Computed values

bare monoclinic HfO2(-111), ordered monolayer of the sulfonic acid C12H26O3S (R-SO3H → RSO3* + H*, R = dodecyl, H* on a surface anion), 4.58 molecules per nm², 2 per cell | rev-vdW-DF2 (remark: this kind of calculation missed its lab check; such changes were mostly too negative) | work function change upon coating (vacuum level shift, no band bending): -0.72 eV
pristine α-Al2O3(0001), ordered monolayer of the carboxylic acid C7H6O2 (R-COOH → RCOO* + H*, R = phenyl, H* on a surface anion), coverage 2.56 molecules nm⁻², 1 per surface cell | BEEF-vdW on rev-vdW-DF2 geometries (remark: this kind of calculation missed its lab check; such changes were mostly too negative) | work function change upon coating (vacuum level shift, no band bending): -0.28 eV
clean anatase TiO2(101) surface, ordered monolayer of the sulfonic acid C12H26O3S (R-SO3H → RSO3* + H*, R = dodecyl, H* on a surface anion), coverage 2.58 molecules nm⁻², 1 per surface cell | rev-vdW-DF2 (remark: this kind of calculation missed its lab check; such changes were mostly too negative) | work function change upon coating (vacuum level shift, no band bending): -0.15 eV
pristine (110) facet of W, ordered monolayer of the alkyne C14H26 (R-C≡CH → RCC* + ½ H2, R = dodecyl), coverage 3.54 molecules nm⁻², 1 per surface cell | BEEF-vdW on rev-vdW-DF2 geometries (remark: this kind of calculation missed its lab check; such changes were mostly too negative) | work function change upon coating: -0.95 eV
bare Cu(100), ordered monolayer of the amine C4H11N (R-NH2 → RNH2*, R = butyl), 4.51 molecules per nm², 2 per cell | optB88-vdW on rev-vdW-DF2 geometries (remark: this kind of calculation missed its lab check; such changes were mostly too negative; noisy by about 0.05 eV; not every molecule is bonded to the surface) | work function change upon coating: -1.76 eV
bare TiN(100), ordered monolayer of the sulfonic acid C12H26O3S (R-SO3H → RSO3* + ½ H2, R = dodecyl), 3.74 molecules per nm², 1 per cell | rev-vdW-DF2 (remark: this kind of calculation missed its lab check; such changes were mostly too negative) | work function change upon coating: 1.09 eV
bare Mo(110), ordered monolayer of the thiol C12H26S (R-SH → RS* + ½ H2, R = dodecyl), 4.09 molecules per nm², 2 per cell | rev-vdW-DF2 (remark: this kind of calculation missed its lab check; such changes were mostly too negative) | work function change upon coating: -1.94 eV
α-cristobalite SiO2(101) with 4.9 single silanols per nm², ordered monolayer of the aminosilane C15H35NSi (O-H* + R-SiMe2(NMe2) → O-SiMe2R* + HNMe2, R = undecyl), 2.45 molecules per nm², 2 per cell | BEEF-vdW on rev-vdW-DF2 geometries (remark: this kind of calculation missed its lab check; such changes were mostly too negative) | work function change upon coating (vacuum level shift, no band bending): -0.73 eV